Simulation summary

Within DFT-r2SCAN, a Si_In center in InNbO4 (indium niobate) in P2/c (1-in-4 replacement) is found to have a unit-cell parameter a of 4.722 Å, a b of 5.663 Å, a unit-cell parameter c of 5.117 Å, an average distance from the impurity site to the 6 nearest atoms of 1.858 Å and a relative change in mean atomic volume of -5.715 %.